Simulation summary

Within DFT (r2SCAN), zinc at an interstitial site (Zn_i) in orthorhombic molybdenum mononitride (Pnma) is found to have a Bader charge of Zn of 0.64 e, a magnetic moment of Zn of 0 μB, a relaxation volume of 16.0 Å³, a shortest Zn-N distance of 1.86 Å and a shortest Zn-Mo distance of 2.38 Å.